r2SCAN with HSE06 band edges predicts that a gadolinium substitutional on zinc in Cs3ZnH5 (I4/mcm, No. 140) has a number of unpaired electrons outside 4f shells in charge state +1 of 0.00 and a number of unpaired electrons outside 4f shells in charge state 0 of 1.